Computed values

Formula  Symmetry  Theory  Computed electronic band gap [eV]
monoclinic Ba₂NiP₃  P2₁/c, monoclinic  HSE06  0.0